Within r2SCAN, Hf2V2SiGe [Cmmm] is found to have a density of 9.606 g/cm³, a mean distance to the nearest neighbour of 2.610 Å, a lattice constant a of 5.209 Å, a lattice constant b of 14.27 Å and a lattice constant c of 5.206 Å.
KLi3S2 [R-3m] was studied in r2SCAN, where its density equals 1.856 g/cm³, its lattice constant a equals 4.088 Å, its lattice constant c equals 23.00 Å and its mean distance from the Li site to its first shell of neighbours equals 2.491 Å.
Within r2SCAN, Mg4Au3Al [R-3m] is found to have a density of 8.387 g/cm³, a mean distance to the nearest neighbour of 2.770 Å, a lattice constant a of 4.629 Å, a lattice constant c of 22.89 Å and a mean distance from the Al site to its 14 nearest neighbours of 3.011 Å.
Within r2SCAN, InLiS [R-3m] is found to have a density of 3.585 g/cm³, a mean distance to the nearest neighbour of 2.390 Å, a lattice constant a of 6.286 Å, a lattice constant c of 24.99 Å and a mean distance from the Li site to its 2 nearest neighbours of 2.228 Å.
As measured, CBr4 (C2/c) has a density of 3.42 g/cm³. Within HSE06+D3, carbon tetrabromide (CBr4) [I-42m] is found to have a density of 3.288 g/cm³, a mean distance to the nearest neighbour of 1.931 Å, a lattice constant a of 6.002 Å, a lattice constant c of 9.299 Å and a mean distance from the Br site to its first shell of neighbours of 1.931 Å.
Within PBEsol, MgSn2P2 [Cmc2_1] is found to have a density of 4.506 g/cm³, a mean distance to the nearest neighbour of 2.594 Å, a lattice constant a of 4.004 Å, a lattice constant b of 13.91 Å, a lattice constant c of 8.563 Å and a mean distance from the P site to its first shell of neighbours of 2.940 Å.
Hf6ZrTiN2 [P4/mmm] (P4/mmm order with 67% unlike pairs) was studied in r2SCAN, where its density equals 11.48 g/cm³ and its mean distance to the nearest neighbour equals 2.419 Å.
Within HSE06, Hg3Be2S5 [R3m] is found to have a density of 6.177 g/cm³, a mean distance to the nearest neighbour of 2.285 Å, a lattice constant a of 3.844 Å, a lattice constant c of 49.17 Å and a mean distance from the Be site to its 4 nearest neighbours of 2.241 Å.
Ir4AuSn5 [P4/mmm] was studied in PBEsol, where its density equals 14.33 g/cm³, its mean distance to the nearest neighbour equals 2.820 Å, its lattice constant a equals 3.274 Å and its mean distance from the Ir site to its first shell of neighbours equals 2.985 Å.
Ba3Zn2Pb2Ge2 [Cm] was studied in r2SCAN, where its density equals 6.527 g/cm³, its mean distance to the nearest neighbour equals 2.867 Å, its lattice constant a equals 12.94 Å, its lattice constant b equals 4.606 Å, its lattice constant c equals 9.460 Å and its β of the conventional cell equals 95.76 °.
Within PBEsol, Pb3Zn2Te5 [Cm] is found to have a density of 7.238 g/cm³, a mean distance to the nearest neighbour of 2.771 Å, a lattice constant a of 16.16 Å, a lattice constant b of 4.442 Å, a lattice constant c of 11.29 Å and a β of the conventional cell of 128.1 °.
SrPb2Se3 [Immm] was studied in HSE06, where its density equals 6.836 g/cm³, its mean distance to the nearest neighbour equals 3.098 Å, its lattice constant a equals 4.392 Å, its lattice constant b equals 6.196 Å, its lattice constant c equals 13.19 Å and its mean distance from the Pb site to its 6 nearest neighbours equals 3.101 Å.
Measurements on Y2S3 (δ, P21/m) find a density of 3.87 g/cm³. Within r2SCAN, yttrium(III) sulfide (Y2S3) [Fddd] is found to have a density of 3.496 g/cm³, a mean distance to the nearest neighbour of 2.722 Å, a lattice constant a of 7.955 Å, a lattice constant b of 11.10 Å, a lattice constant c of 23.59 Å and a mean distance from the Y site to its 6 nearest neighbours of 2.745 Å.
Within PBEsol, Cs2PbCrCl6 [Fm-3m] (spins alternating (101) planes) is found to have a density of 4.194 g/cm³ and a mean distance to the nearest neighbour of 2.732 Å.
Ru2SiGe [P3m1] was studied in r2SCAN, where its density equals 9.649 g/cm³, its mean distance to the nearest neighbour equals 2.537 Å, its lattice constant a equals 4.182 Å and its lattice constant c equals 10.32 Å.
PbHg3Te4 [I-42m] was studied in PBEsol, where its density equals 7.326 g/cm³, its mean distance to the nearest neighbour equals 2.863 Å, its lattice constant a equals 6.698 Å, its lattice constant c equals 13.33 Å and its mean distance from the Pb site to its 4 nearest neighbours equals 3.100 Å.
Within PBEsol, ZrAl2N [Cmmm] is found to have a density of 4.794 g/cm³, a mean distance to the nearest neighbour of 2.095 Å, a lattice constant a of 4.645 Å, a lattice constant b of 8.007 Å, a lattice constant c of 2.966 Å and a mean distance from the Al site to its 2 nearest neighbours of 2.019 Å.
Within r2SCAN, scandium dioxide (ScO2) [Fm-3m] is found to have a density of 3.956 g/cm³, a mean distance to the nearest neighbour of 2.189 Å, a lattice constant a of 5.055 Å and a shortest distance from Sc to another atom of 2.189 Å.
Y3PdIn5 [P-62m] was studied in PBEsol, where its density equals 7.508 g/cm³, its mean distance to the nearest neighbour equals 2.893 Å, its lattice constant a equals 7.384 Å, its lattice constant c equals 4.436 Å and its mean distance from the Pd site to its 9 nearest neighbours equals 2.886 Å.
Within PBEsol, TaCu [P4/mmm] is found to have a density of 13.89 g/cm³, a mean distance to the nearest neighbour of 2.733 Å, a lattice constant a of 2.767 Å, a lattice constant c of 3.817 Å and a shortest distance from Cu to another atom of 2.733 Å.
Sn6H18F2N2Pd [C2/m] was studied in r²SCAN+rVV10, where its density equals 3.403 g/cm³, its mean distance to the nearest neighbour equals 1.593 Å, its lattice constant a equals 10.92 Å, its lattice constant b equals 9.086 Å, its lattice constant c equals 9.995 Å and its β of the conventional cell equals 117.3 °.
Within r2SCAN, RuPN [P21/c] is found to have a density of 6.945 g/cm³, a mean distance to the nearest neighbour of 1.843 Å, a lattice constant a of 5.362 Å, a lattice constant b of 5.413 Å, a lattice constant c of 5.359 Å and a β of the conventional cell of 116.1 °.
Within r2SCAN, TaCuSi [P6_3/mmc] is found to have a density of 10.71 g/cm³, a mean distance to the nearest neighbour of 2.393 Å, a lattice constant a of 3.821 Å, a lattice constant c of 6.686 Å and a mean distance from the Ta site to its 12 nearest neighbours of 2.768 Å.
Within HSE06, Cu2ZnHfS4 [Pmn2_1] is found to have a density of 5.128 g/cm³, a mean distance to the nearest neighbour of 2.342 Å, a lattice constant a of 7.736 Å, a lattice constant b of 6.618 Å, a lattice constant c of 6.315 Å and a mean distance from the Hf site to its 4 nearest neighbours of 2.399 Å.